{"compound": "LuAs2O4Cl", "space_group": "P4/mmm, tetragonal", "system": "lattice parameters set to LuSb2O4Cl values", "method": "hybrid DFT (HSE06)", "nearest-neighbor distance averaged over all atoms [angstrom]": 2.264, "average distance from the As site to its 4 nearest neighbors [angstrom]": 2.068}
{"compound": "NaMgP", "space_group": "R-3m, rhombohedral", "system": "lattice parameters set to NaMgAs values", "method": "DFT (r2SCAN)", "nearest-neighbor distance averaged over all atoms [angstrom]": 2.714, "average distance from the P site to its 8 nearest neighbors [angstrom]": 2.832}
{"compound": "Ag4Zn2InGa", "space_group": "Cmmm, orthorhombic", "system": "uniaxially strained by +1.5% along [001], zero transverse strain", "method": "DFT (r2SCAN)", "nearest-neighbor distance averaged over all atoms [angstrom]": 2.866, "shortest Zn–neighbor distance in the first coordination shell [angstrom]": 2.855, "maximum first-shell bond length around zinc [angstrom]": 3.003}
{"compound": "barium hexafluorostannate (BaSnF6)", "space_group": "Fm-3m, cubic", "system": "+1.6% biaxial (001) strain at constant perpendicular cell length", "method": "DFT (r2SCAN)", "nearest-neighbor distance averaged over all atoms [angstrom]": 2.055, "shortest Ba–neighbor distance in the first coordination shell [angstrom]": 2.585, "maximum first-shell bond length around barium [angstrom]": 2.651}